{"formula": "CaTe2O5", "sg": "Pbcn", "xc": "r2SCAN", "gap slope with pressure [meV/GPa]": -20.0, "computed gap slope with log volume [eV]": 0.90, "computed least direct gap slope with log volume [eV]": 0.90, "hydrostatic bulk modulus [GPa]": 44.8}
{"formula": "Li2Pt(OH)6 (lithium hexahydroxoplatinate(IV))", "sg": "P-3, No. 147", "xc": "r2SCAN+rVV10", "gap slope with pressure [meV/GPa]": 0.5, "computed gap slope with log volume [eV]": -0.02, "computed least direct gap slope with log volume [eV]": -0.05, "hydrostatic bulk modulus [GPa]": 50.8}
{"formula": "Ca2Fe2As2N", "sg": "C2/m, No. 12", "xc": "r2SCAN", "gap slope with pressure [meV/GPa]": -25.5, "computed gap slope with log volume [eV]": 1.77, "computed least direct gap slope with log volume [eV]": 2.01, "log moment slope with log volume": 0.49, "hydrostatic bulk modulus [GPa]": 69.2}
{"formula": "Ba4Fe2S4I5", "sg": "I4/m", "xc": "r2SCAN+rVV10", "gap slope with pressure [meV/GPa]": -60.6, "computed gap slope with log volume [eV]": 1.89, "computed least direct gap slope with log volume [eV]": 2.04, "log moment slope with log volume": 0.14, "hydrostatic bulk modulus [GPa]": 31.1}
{"formula": "CuNb2O6 (copper niobate)", "sg": "P-1, No. 2", "xc": "r2SCAN", "gap slope with pressure [meV/GPa]": -5.4, "computed gap slope with log volume [eV]": 0.51, "computed least direct gap slope with log volume [eV]": -0.04, "log moment slope with log volume": 0.08, "hydrostatic bulk modulus [GPa]": 95.4}
{"formula": "Sr3MgGe2O8", "sg": "C2/c, No. 15", "xc": "r2SCAN", "gap slope with pressure [meV/GPa]": 30.3, "computed gap slope with log volume [eV]": -2.90, "computed least direct gap slope with log volume [eV]": -2.90, "hydrostatic bulk modulus [GPa]": 96.0}
{"formula": "ZnPdF6", "sg": "R-3, No. 148", "xc": "r2SCAN", "gap slope with pressure [meV/GPa]": 41.9, "computed gap slope with log volume [eV]": -1.60, "computed least direct gap slope with log volume [eV]": -1.60, "hydrostatic bulk modulus [GPa]": 38.3}
{"formula": "Ba2As2Se5", "sg": "P2_1, No. 4", "xc": "r2SCAN+rVV10", "gap slope with pressure [meV/GPa]": -66.1, "computed gap slope with log volume [eV]": 1.96, "computed least direct gap slope with log volume [eV]": 1.63, "hydrostatic bulk modulus [GPa]": 29.7}
{"formula": "GaSbO4", "sg": "Cmmm", "xc": "r2SCAN", "gap slope with pressure [meV/GPa]": 46.8, "computed gap slope with log volume [eV]": -9.37, "computed least direct gap slope with log volume [eV]": -9.37, "hydrostatic bulk modulus [GPa]": 200}
{"formula": "VP4 (vanadium tetraphosphide)", "sg": "C2/c, No. 15", "xc": "r2SCAN", "gap slope with pressure [meV/GPa]": -62.8, "computed gap slope with log volume [eV]": 4.92, "computed least direct gap slope with log volume [eV]": 3.18, "log moment slope with log volume": 2.24, "hydrostatic bulk modulus [GPa]": 78.2}
{"formula": "Ca2Ga2O5", "sg": "Ima2, No. 46", "xc": "r2SCAN", "gap slope with pressure [meV/GPa]": 38.2, "computed gap slope with log volume [eV]": -5.53, "computed least direct gap slope with log volume [eV]": -5.53, "hydrostatic bulk modulus [GPa]": 145}
{"formula": "BaAg2SiTe2Se2", "sg": "C2, No. 5", "xc": "r2SCAN+rVV10", "gap slope with pressure [meV/GPa]": -96.0, "computed gap slope with log volume [eV]": 2.84, "computed least direct gap slope with log volume [eV]": 2.84, "hydrostatic bulk modulus [GPa]": 29.5}
{"formula": "BaMnO(BO3)", "sg": "Pnma, No. 62", "xc": "r2SCAN+U", "gap slope with pressure [meV/GPa]": -18.2, "computed gap slope with log volume [eV]": 1.66, "computed least direct gap slope with log volume [eV]": 1.66, "log moment slope with log volume": 0.13, "hydrostatic bulk modulus [GPa]": 91.4}
{"formula": "Rb2CeSc2Se6", "sg": "C2/m, No. 12", "xc": "r2SCAN+rVV10", "gap slope with pressure [meV/GPa]": 12.7, "computed gap slope with log volume [eV]": -0.43, "computed least direct gap slope with log volume [eV]": -0.53, "hydrostatic bulk modulus [GPa]": 33.9}
{"formula": "Ca2Mn2Si4O11(OH)4·2H2O", "sg": "C2", "xc": "r2SCAN+U", "gap slope with pressure [meV/GPa]": -18.9, "computed gap slope with log volume [eV]": 1.44, "computed least direct gap slope with log volume [eV]": 1.48, "log moment slope with log volume": 0.11, "hydrostatic bulk modulus [GPa]": 76.2}
{"formula": "C10H19NO", "sg": "P2_1, No. 4", "xc": "r2SCAN+rVV10", "gap slope with pressure [meV/GPa]": 37.4, "computed gap slope with log volume [eV]": -0.43, "computed least direct gap slope with log volume [eV]": -0.43, "hydrostatic bulk modulus [GPa]": 11.4}